compound & space group & system & theory & remark & cell volume per atom [Å^3/atom] \\
\hline
VHf & Pm-3m, #221 & - & CHGNet 0.3.0 (machine-learned potential) & not the ground state & 18 \\
TiCoNiSi6 & I4mm, #107 & +1.5% strain applied along the [100] axis & CHGNet 0.3.0 (machine-learned potential) & - & 14 \\